Simulation summary

## antiperovskite La3InO (Pm-3m)
MACE-MPA-0 (machine-learned potential) results
energy of formation: -1.5 eV per atom

## KLaRu2Se6 (#123)
WC results
net moment: 0.2 μB per atom

## FeLiPb4 (#140)
PBE results
net moment: 0.0 μB per atom

## Sr4HfCr3O12 (Cmmm)
PBE+U results
energy of formation: -2.9 eV per atom

## GaS, 2D form, +0.8% uniaxial strain in its plane, at right angles to a shortest lattice vector
HSE06@PBE results
electron affinity: 3.5 eV

## N5Nb2Ta2V (#44), at 4 GPa
PBEsol results
volume: 10 Å³ per atom

## Zr2CSi (Pmc21)
RPBE results
density of states within about 0.2 eV of the Fermi level: 0.255 states/eV per atom

## Si4TaW (#12), +2.4% biaxial strain in the (010) plane
rev-vdW-DF2 results
density of states within about 0.2 eV of the Fermi level: 0.271 states/eV per atom

## O9Pb3TiZr2 (#8), +0.75% uniaxial strain along [001]
PBE results
lattice constant a: 10.23 Å
lattice constant b: 5.822 Å
lattice constant c: 7.225 Å
density: 7.691 g/cm³
mean distance to the nearest neighbour: 2.076 Å
shortest distance from Zr to its first shell of neighbours: 2.015 Å

## LiZnAlF6 (P312)
PBE results
mean electron mass: 0.57 electron masses

## AgBa3N (P63/mmc)
PET-OMat-S (machine-learned potential) results
volume: 36 Å³ per atom

## NbMo2 (P-3m1), +2.4% biaxial strain in the (0001) plane
PET-OMAD-S (machine-learned potential) results
energy relative to the unstrained cell: 14.31 meV/atom
mean in-plane stress, positive in tension: 6.180 GPa